Simulation summary

crystal & symmetry & system & functional & remark & substitution energy [eV] \\
\hline
Y$_{3}$Sc$_{4}$N$_{7}$ & R-3m & titanium dopant on an yttrium site (site 1 of 2), 1 in 9 & SCAN+rVV10 & doubtful: it includes the strain energy of another functional's geometry & 0.2 \\
Zn3V2O8 & Cmce & Zr substituting for V, 1 in 4 & TM & doubtful: it includes the strain energy of another functional's geometry & 0.1 \\
Cu2ZnSiS4 & Pmn21 & Te substituting for Zn, 1 in 4 & r2SCAN+SOC & doubtful: it includes the strain energy of another functional's geometry & 3.7 \\
Co$_{5}$B$_{2}$Si & Fmmm & platinum dopant on a cobalt site (3-fold site), 1 in 20 & PET-OMat-S (machine-learned potential) & - & 0.5 \\